Calculated properties

Crystal, Symmetry, System, Functional, Remark, Result
bare a-InGaZnO4 surface, -, "Cl atom (in a molecule with no bond to the surface; bonded to 2 F) of intact adsorbed ClF3, 0.86 nm⁻² coverage", r2SCAN ΔSCF on r2SCAN+rVV10 geometries, "its lab check passed, but had no case like this; one small patch, and a learned potential made the glass; partly dissociated, with a bond stretched by over 18%; at best metastable, as a reacted form is lower; less sure, as electrons probably drifted into a level that the hole pulls down; a charge-transfer final state, so the main line may lie higher", "core-level Cl 2p3/2 binding energy (from the vacuum level of the adsorbate-free surface, calibrated to one measured line) 209.46 eV"
the aqueous cleavage of the Si-O bond of Si(CH3)(OCH3)(CH2OC(O)(C(CH3)(=CH2)))-OCH3 by OH⁻, -, "3 further explicit waters, etchant at 1 mol/L, associative path", ωB97M-V/SMD//B3LYP-D4, this method missed its lab check, "Gibbs energy of the reactant complex relative to the separated reactants (25 °C) 30.3 kJ/mol; Gibbs energy of the first transition state relative to the separated reactants (Si-O forms, 25 °C) 54.9 kJ/mol; Gibbs energy of the intermediate relative to the separated reactants (adduct, 25 °C) 22.5 kJ/mol; Gibbs energy of the second transition state relative to the separated reactants (Si-O breaks, 25 °C) 44.9 kJ/mol; Gibbs energy of the product complex relative to the separated reactants (25 °C) -14.7 kJ/mol"
Fe(acac)3 adsorbed on α-cristobalite SiO2(101) with 4.9 single silanols per nm², -, "intact molecule, surface coverage 0.61 nm^-2", rev-vdW-DF2//r2SCAN+rVV10, the same calculation in r2SCAN+rVV10 missed its lab check, adsorption energy (negative if bound) -1.37 eV
CH3NH(ads) → CH2NH(ads) + H(ads) on Si-terminated IrSi(011) (axes b < a < c), -, -, RPBE//rev-vdW-DF2, -, activation barrier from the adsorbed reactant 0.93 eV
chlorine incorporated in place of oxygen in an amorphous Ga-Zn-O network (Ga-to-Zn ratio of 1 to 5), -, "O site with d(O–Ga) = 1.82 Å and d(O–Zn) = 1.94, 2.07, 2.11 Å in the defect-free cell", HSE, a learned potential made the glass; not checked against measurements; one site in one model, "reaction energy of filling the O vacancy (negative if favourable) (from ½Cl2, charge 0 when empty and +1 when filled, Fermi level at the conduction band minimum) -0.86 eV; reaction energy of filling the O vacancy (negative if favourable) (from ½Cl2, charge +2 when empty and +1 when filled, Fermi level at the conduction band minimum) -1.73 eV"
an isolated pair of neutral C and Hf atoms, -, "lowest electronic state found, relative to the separate atoms", scalar-relativistic MP2, "not checked against measurements; lacks spin-orbit coupling, which matters here", interaction energy (0.8 Å apart) 118.9 eV; interaction energy (0.9 Å apart) 68.12 eV; interaction energy (1 Å apart) 38.36 eV; interaction energy (1.2 Å apart) 10.34 eV; interaction energy (1.3 Å apart) 3.899 eV; interaction energy (1.4 Å apart) -0.162 eV
α-Al2O3, "R-3c, no. 167", "Hg substituting for Al, charge -1, atom: O with 3 Al at 1.80 to 1.91 Å, 1 Hg at 2.08 Å and 1 O at 2.32 Å, 2.1 Å from the defect", PBEsol ΔSCF on r2SCAN geometries, such values missed their lab check, core-level O 1s binding-energy shift (relative to the perfect crystal) -0.77 eV
an intermediate of the gas-phase ligand exchange TiBr4 + AlCl3 → TiBr3Cl + AlBrCl2, -, "singlet, with both the old and the new bonds", ωB97M-V//ωB97X-D3(BJ), not checked against measurements, enthalpy at 298 K relative to the separated reactants -49.0 kJ/mol